Computed values

GaB5P6 (P3m1), +3% biaxial strain in the (10-10) plane by hybrid DFT (HSE06) -> theoretical band-gap energy 0.00 eV
CaLi4As2 (calcium lithium arsenide) (R-3m, rhombohedral) by hybrid DFT (HSE06) -> V/N 17.8 Å^3/atom
Co4Ni3Cu intermetallic (P2/m, monoclinic) by SevenNet-l3i5 (machine-learned potential) -> V/N 11.0 Å^3/atom
Sn3Sb2Se6 (P-31m, trigonal), under +0.75% shear between [11-20] and [0001] by DFT-PBEsol -> N(E) within ~0.4 eV of EF 0.185 states/eV per atom, strain energy 0.129 meV atom⁻¹, shear stress 0.213 GPa
C3H12AlN (R3m, rhombohedral), +2.4% equibiaxial strain in (11-20) by DD-r²SCANH -> theoretical band-gap energy 8.92 eV
C4H8N10O8 (P-1, triclinic) by SOGGA (remark: doubtful) -> conduction-band effective mass 4.68 m0
TiNbW2Al12 intermetallic (Pmmm, orthorhombic), uniaxially strained by +1% along [100] by DFT (r2SCAN) -> largest Al–ligand distance in the first coordination shell 2.863 Å, mean transverse normal strain -0.287 %
Si3GeO8 (Immm, orthorhombic) by DFT (r2SCAN) -> density ρ 4.822 g cm⁻³, mean NN distance 1.775 Å, cell length a 5.452 Å, lattice parameter b 5.975 Å, unit cell dimension c 6.024 Å, mean distance d_avg of the 6 nearest atoms from the Si site 1.789 Å